First-principles data

BaSrY₂O₅ in P-1, #2, (001) in-plane biaxial strain of +1.5%; r²SCAN; energy relative to the unstrained cell 3.351 meV/atom; mean in-plane stress, positive in tension 2.218 GPa